DFT results

compound & system & functional & remark & energy relative to the polar Pca21 phase [meV per formula unit] \\
\hline
Ba,Mo co-doped antipolar orthorhombic Pbca ZrO2 with 3.12% Ba and 3.12% Mo on the cation sites & stress-free, one quasi-random Zr30BaMoO64 cell & HSE06 on r2SCAN+rVV10 geometries & not checked against measurements & -6.7 \\
Sr,Mo co-doped antipolar orthorhombic Pbca HfO2 with 6.25% Sr and 6.25% Mo on the cation sites & stress-free, one quasi-random Hf28Sr2Mo2O64 cell & GGA-PBEsol & not checked against measurements & -11.6 \\